crystal & case & functional & remark & result \\
\hline
Rh(CH$_{2}$CHCHCH)* → Rh* + CH$_{2}$CHCHCH* on the Rh(100) surface & - & optB88-vdW//rev-vdW-DF2 & this method puts whole depositions too far uphill & surface reaction energy ΔE, each adsorbate in its own cell -0.11 eV \\
yttrium-doped wurtzite Al$_{0.67}$Sc$_{0.33}$N (16.7% of cation sites) & (0001) film at +1% biaxial strain, one quasi-random Al24Sc16Y8N48 cell, lowest unconstrained path found for polarization reversal in 48 formula units & LDA & not checked against measurements & polarisation switching barrier 31.9 meV per formula unit \\